First-principles data

Crystal & Space group & Case & Functional & Remark & Defect formation enthalpy ΔHf [eV] \\
\hline
CdSn₂Te₃ & I4/mmm & neutral vacant Sn site, 30 atoms per supercell, pure elements as reference & HSE06 & doubtful: it includes the strain energy of another functional's geometry & 0.43 \\
Ba₆Bi₃O₂ & I4/mmm & neutral vacant O site, 33 atoms per supercell, pure elements as reference & GGA-PBEsol & - & 3.91 \\
Au₃In & Pm3̄m & neutral vacant In site, 32-atom host supercell, Au-rich regime & OFR2 & doubtful: it includes the strain energy of another functional's geometry & 0.28 \\
LaYAuSi3 & Fmmm & neutral Y vacancy, 24-atom cell, from the pure elements & HSE06 & doubtful: it includes the strain energy of another functional's geometry & 3.98 \\
Al₃RuTa₂ & P6₃/mmc & neutral Ta-on-Ru antisite, 36 atoms per supercell, pure elements as reference & GGA-PBEsol & - & 2.12 \\
CdO₂Zn & P4̄m2 & neutral vacant O site (next to 4 Cd), 32 atoms per supercell, pure elements as reference & SevenNet-l3i5 (machine-learned potential) & - & 2.51 \\
N₆YZr₅ & C2/m & neutral vacant Zr site (site 3 of 3), 36 atoms per supercell, pure elements as reference & MACE-MPA-0 (machine-learned potential) & - & 3.12 \\
Mo2SiGe3 & Cm & neutral Mo vacancy (next to 8 Ge and 2 Si), 36-atom cell, from the pure elements & r²SCAN & - & 2.73 \\
AlLa₁₄Y & P4/mmm & neutral vacant La site (site 1 of 5), 32 atoms per supercell, pure elements as reference & GGA-PBEsol & - & 1.35 \\
B₂Ba₃Rh₇ & C2/m & neutral vacant Ba site (20-fold site), 36 atoms per supercell, pure elements as reference & MACE-MPA-0 (machine-learned potential) & - & 2.12 \\
B₆FeNi₅ & Amm2 & neutral Fe-on-Ni antisite (site 2 of 3), 36 atoms per supercell, pure elements as reference & BEEF-vdW & doubtful: it includes the strain energy of another functional's geometry & -0.28 \\
AgAuSn & F4̄3m & neutral Sn-on-Ag antisite, 24 atoms per supercell, pure elements as reference & GGA-PBEsol & - & -0.45 \\